DFT (r2SCAN) predicts that terbium rhodium boride (TbRh4B4) (P42/nmc, No. 137) has a Re ε_r at 633 nm wavelength of -0.15.
DFT (r2SCAN) predicts that Pt2Si3 (P63/mmc) has a Re ε_r at 633 nm wavelength of -0.29.
DFT (r2SCAN) predicts that epsilon1-Cu3Ge (Pmmn, No. 59) has a Re ε_r at 633 nm wavelength of -0.49.
DFT (r2SCAN) predicts that GdMg (P4/mmm) has a Re ε_r at 633 nm wavelength of 0.91.
DFT (r2SCAN) gives tantalum nickel silicide (Ta3Ni2Si) (Fd-3m, No. 227) a Re ε_r at 633 nm wavelength of -0.97.
DFT (r2SCAN) predicts that orthorhombic Co2Si has a Re ε_r at 633 nm wavelength of -1.1.
DFT (r2SCAN) gives erbium nickel germanide (ErNi2Ge2) (I4/mmm, No. 139) a Re ε_r at 633 nm wavelength of -0.73.
DFT (r2SCAN) predicts that Cu7Ag intermetallic (Cmmm, No. 65) has an imaginary part of the dielectric function at 633 nm of 7.8.
DFT (r2SCAN) gives Ta4W3 intermetallic (I4/mmm, No. 139) a Re ε_r at 633 nm wavelength of 0.41.
DFT (r2SCAN) predicts that CoPt5 intermetallic (Cmmm, No. 65) has a Re ε_r at 633 nm wavelength of -18 and an imaginary part of the dielectric function at 633 nm of 28.
DFT (r2SCAN) predicts that magnesium nickel arsenide (Mg6Ni16As7) (Fm-3m, No. 225) has a Re ε_r at 633 nm wavelength of 0.07.
DFT (r2SCAN) gives UMo13P9 (P-6m2) a Re ε_r at 633 nm wavelength of 0.50.
DFT (r2SCAN) predicts that Hf5AgSn3 intermetallic (P63/mcm, No. 193) has a Re ε_r at 633 nm wavelength of 1.7.
DFT (r2SCAN) gives Co5B2P (I4/mcm) a Re ε_r at 633 nm wavelength of -0.71.
DFT (r2SCAN) gives RaHg4F12 (Im-3m) a Re ε_r at 633 nm wavelength of 0.25 and an imaginary part of the dielectric function at 633 nm of 0.43.
DFT (r2SCAN) predicts that FeCo2Ga4 (I4/mmm) has a Re ε_r at 633 nm wavelength of -1.8.